Calculated properties

Q: What does B2GP-PLYP-D3(BJ)//ωB97X-D3(BJ) give for the dissociative (e,2e) reaction of gas-phase RhCl2(NH2) leading to neutral RhCl(NH2) and the Cl⁺ ion (remark: not checked against measurements; a ground state's spin is unsure)?
A: The 0 K thermochemical limit for the reaction is 15.90 eV.

Q: What does RPBE + dilute-defect thermodynamics give for off-center Ca on the Si site in CaSi2 [R-3m] (Si (6c), 1NN: Si, 2.38 Å) (remark: not checked against measurements; a host atom left its site as it relaxed)?
A: The low-T effective defect formation energy, E_f^eff, for the on-stoichiometry crystal is 3.74 eV.

Task: estimate the HSE06 on r²SCAN+rVV10 geometries result for a free-standing (111) film of 2 cation layers cut from polar orthorhombic (Pca21) ZrO2 (polar axis c, in-plane lattice relaxed, with areas as cut, bare, faces named by its polarization as cut) (remark: not checked against measurements; the film left that phase as it relaxed, and what it became depends on the search).
Answer: slab energy in excess of the bulk crystal divided by the total area of both surfaces 0.792 J m⁻², energy above the bulk monoclinic (P21/c) polymorph 628.2 meV per cation and vacuum level offset ΔE_vac (positive polar face minus negative polar face) -0.37 eV

Q: What does DD-RSH-CAM give for Ni_i in HfO2 [P42/nmc] (remark: a further charge may be stable; a lower state may be missing; this method missed its lab check)?
A: The most positive thermodynamically stable charge state is 4 e and the lowest stable charge state is -2 e.

Task: estimate the ωB97M-V/SMD//B3LYP-D4 result for the oxidation of SiH2(GeH3)–GeH3 (SiGe model cluster) at the Si–Ge bond by CH3COOOH(aq) (pathway other than the lowest located, oxidation via two or more elementary steps, 3 additional waters treated explicitly, 1 molar etchant) (remark: this method missed its lab check; ωB97M-V's barriers for Ge and SiGe are far above those from measured etch rates).
Answer: Gibbs energy of activation at 25 °C taken as the largest increase from the reactants or any preceding minimum 120.1 kJ mol⁻¹

Q: What does DD-PBE0 on HSE06 geometries give for Ga on In's site next to a vacancy of In in bixbyite In2O3 [Ia-3] (charge 0, spin 1/2, on the In site with 6 O at a mean 2.19 Å and the In site with 6 O at a mean 2.19 Å, about C1 symmetry, nucleus: O with 1 O at 1.31 Å and 2 In at 2.45 to 2.49 Å, with the most spin) (remark: the sign means little, as η is near 1)?
A: The ¹⁷O quadrupolar coupling constant C_Q is -14.0 MHz.

Q: What does r²SCAN on r²SCAN+rVV10 geometries give for intact adsorbed NMe3 on pristine NiAl (110) facet (adsorbate coverage of 1.08 per nm²)?
A: The work function with the adsorbate present is 3.53 eV.

Q: What does harmonic transition-state theory on RPBE//rev-vdW-DF2 give for the surface reaction Ti(NH3)Br3(ads) → Ti(HBr)(NH2)Br2(ads) on TiN(100) with N/Ti termination (remark: further bonds break past the saddle)?
A: The decadic logarithm of the forward rate coefficient in s⁻¹ at 200 °C is -2.2, the decadic logarithm of the forward rate coefficient in s⁻¹ at 300 °C is 0.5, the decadic logarithm of the forward rate coefficient in s⁻¹ at 400 °C is 2.4 and the base-10 logarithm of the reverse reaction rate constant in s⁻¹ at 300 °C is 10.3.

Task: estimate the PBE0-D3(BJ)//ωB97X-D3(BJ) result for the gas-phase dissociative ionization e⁻ + SiH2(NCO) → SiH(NCO) + H⁺ + 2 e⁻ (remark: not checked against measurements).
Answer: 0 K thermochemical limit for the reaction 16.25 eV

Task: estimate the rev-vdW-DF2 result for the reaction AlH2(acac)* → AlH(acac)* + H* on Ni(111) (acac: acetylacetonate) (remark: this method missed its lab check).
Answer: E_TS relative to the gas-phase reactant -2.15 eV

Q: What does LDA on r²SCAN geometries give for the intrinsic stacking fault on (111) in Ge [Fd-3m] (under 3% tensile strain along the plane's normal, counting the work against that constant stress) (remark: not checked against measurements)?
A: The fault energy per unit area is 62.5 mJ/m².

Q: What does LAK on r²SCAN geometries give for an In atom (neighbours O at 2.08, 2.13, 2.19, 2.22, 2.27 and 2.40 Å; nearest metal Ga at 3.08 Å; 4.6 Å from the defect) at an O vacancy holding two H (charge +1; as two H on metals; the missing O was bonded to 1 In and 3 Zn; nearest metals Zn at 2.0 Å, Zn at 2.1 Å, In at 2.2 Å, Zn at 2.8 Å and Zn at 3.3 Å) in amorphous In-Ga-Zn oxide (In:Ga:Zn = 3:1:1) (remark: a learned potential made the glass; the structure isn't a minimum in HSE06; the isotropic part lacks core polarization; this form is never the stable one in HSE06)?
A: The isotropic ¹¹⁵In HFCC is -42.3 MHz, the principal hyperfine parameter A_ii of ¹¹⁵In (smallest in magnitude) is -40.2 MHz, the ¹¹⁵In HFCC (intermediate-magnitude principal component) is -43.2 MHz and the ¹¹⁵In hyperfine interaction along the principal axis of strongest coupling is -43.5 MHz.

Task: estimate the r²SCAN-D4//ωB97X-D3(BJ) result for the reaction ZnHBr(g) + e⁻ → ZnH⁺(g) + Br(g) + 2e⁻ (remark: not checked against measurements).
Answer: 0 K thermochemical limit for the reaction 12.18 eV

Task: estimate the r²SCAN molecular dynamics result for one impact of a neutral 14.3 eV Xe atom on pristine Pt(111) (polar angle of incidence 45°, impact parameters of 1.63 Å and 1.95 Å with respect to two first-layer Pt atoms, surface temperature 0 K, depth counted downward from the top host atom) (remark: one trajectory, not a mean).
Answer: kinetic energy of the target slab 1.3 fs into the simulation 0.00 eV, kinetic energy of the target slab 16.5 fs into the simulation 0.00 eV, kinetic energy of the target slab 30.6 fs into the simulation 0.00 eV, kinetic energy of the target slab 44.7 fs into the simulation 0.00 eV, kinetic energy of the target slab 59 fs into the simulation 0.00 eV and kinetic energy of the target slab 73.5 fs into the simulation 0.04 eV

Task: estimate the r²SCAN + spin-orbit coupling + Boltzmann transport result for YNi4B [P6/mmm] (remark: the same calculation in r2SCAN missed its lab check).
Answer: electron-phonon resistivity at 673 K along [100] 71.7 uOhm cm, ρ_c(673 K), phonon-limited 25.2 uOhm cm and ρ_ph,avg at 673 K (average over directions) 44.4 uOhm cm

Task: estimate the LAK on r²SCAN geometries result for an In atom (neighbours O at 2.06, 2.10, 2.14, 2.15 and 2.16 Å; nearest metal Ga at 3.13 Å; 3.86 Å from the defect) at an O vacancy (charge +1; the missing O was bonded to 1 In and 2 Ga; nearest metals In at 2.1 Å, Ga at 2.3 Å, Ga at 2.4 Å, In at 3.1 Å and Ga at 3.5 Å) in amorphous In-Ga-O with In:Ga = 1:2 (remark: a learned potential made the glass; this form is never the stable one in HSE06).
Answer: s contribution to the local spin moment in the PAW sphere 0.002 electrons, p-electron spin moment of the atom within its PAW sphere 0.000 electrons and local d spin magnetization in the PAW sphere 0.000 electrons

Q: What does transition-state theory on r²SCAN+rVV10 give for the etch step Cl2(g) → Cl (on its neighbour Si) + Cl (on the site's own Si), with the surface's Si-Si (the named bond) parted (the first reaction of Cl2 near the Si-Si dimer bond of (*Si)2(*SiH)SiH) on H-terminated Si(100)-(2×1), one H per dimer atom (periodic surface cell, 1.18 nm² in area) (remark: this method missed its lab check on barriers; another bond may react more easily)?
A: The log10 of the pseudo-first-order rate constant in s⁻¹ per free site, from the gas at 1 Torr and 25 °C is 0.7, the log10 of the pseudo-first-order rate constant in s⁻¹ per free site, from the gas at 1 Torr and 250 °C is 1.6, the log10 of the pseudo-first-order rate constant in s⁻¹ per free site, from the gas at 1 Torr and 600 °C is 2.3, the log10 of the surface reaction rate constant in s⁻¹ at 25 °C, from the adsorbed state is 7.1 and the log10 of the surface reaction rate constant in s⁻¹ at 250 °C, from the adsorbed state is 9.2.

Task: estimate the r²SCAN + spin-orbit coupling + Boltzmann transport with a constant mean free path result for Pt5HgP [P4/mmm] (r2SCAN-optimized geometry) (remark: the same calculation in r2SCAN missed its lab check; a component's sign depends on the scattering that is assumed).
Answer: initial slope dρ_H/dB of the ordinary Hall resistivity for B ∥ a at 295 K (negative if electron-like) 5.25 ×10⁻¹⁰ m³/C, ordinary weak-field Hall coefficient at 295 K with the field along the c axis (negative for electron-like carriers) 2.73 ×10⁻¹⁰ m³/C and direction-averaged ordinary low-field Hall coefficient R_H at 295 K (negative for electrons) 4.41 ×10⁻¹⁰ m³/C

Task: estimate the ωB97X-D3(BJ) result for gaseous P4⁺ (doublet, cation of: tetraphosphorus).
Answer: shortest P–P bond distance 2.134 angstrom and P-P bond length (max.) 2.344 angstrom

Task: estimate the r²SCAN result for Ca3Ga5 [Cmcm] (relaxed using the r2SCAN functional, a the shortest axis and c the longest).
Answer: ρ₀λ product along a (constant mean free path approximation) 18.1 ×10⁻¹⁶ Ω m², ρ₀λ product along b (constant mean free path approximation) 66.6 ×10⁻¹⁶ Ω m², ρλ along the c axis at constant λ 44.0 ×10⁻¹⁶ Ω m² and resistivity × mean free path (constant MFP, based on direction-averaged conductivity) 32.2 ×10⁻¹⁶ Ω m²

Task: estimate the harmonic transition-state theory on rev-vdW-DF2 result for the reaction Sc(cyclo[CCHCHCHCH])(Cp)* → Sc(Cp)* + cyclo[CCHCHCHCH]* on Al/Sc-terminated Al3Sc(111) (remark: this method missed its lab check on barriers; DFT didn't follow the whole path).
Answer: decadic logarithm of the forward rate coefficient in s⁻¹ at 200 °C 1.9, decadic logarithm of the forward rate coefficient in s⁻¹ at 300 °C 3.8, decadic logarithm of the forward rate coefficient in s⁻¹ at 400 °C 5.1 and log₁₀(k_−1/s⁻¹), reverse step, per site with θ = 1 for each reacting adsorbate, T = 300 °C 7.6

Task: estimate the r²SCAN result for polar o-HfO2 with 6.25% of the cations replaced by Te (mechanically free, single SQS configuration Hf30Te2O64, uniform polarization flip, spacer layers turn polar and polar layers turn into spacers) (remark: the same calculation in r2SCAN+rVV10 missed its lab check; real films switch at far lower fields).
Answer: forward-switching intrinsic E_c, from the steepest gradient of the energy–polarization path 17.8 MV/cm and E_c,int from the path's maximum slope, backward direction 12.9 MV/cm

Q: What does HISS give for a vacancy of Si in β-Si3N4 [P63/m] (net spin 1 μB at charge -1 and 0 μB at charge -2) (remark: this method missed its lab check)?
A: The (2−/1−) level relative to the valence band maximum is 2.23 eV and the (2−/1−) level's depth below the conduction band minimum is 4.39 eV.

Task: estimate the B2GP-PLYP-D3(BJ)//ωB97X-D3(BJ) result for the gas-phase dissociative electron attachment e⁻ + WO2(NH2) → WO(NH2)⁻ + O (remark: not checked against measurements; a ground state's spin is unsure).
Answer: 0 K thermochemical limit for the reaction 6.44 eV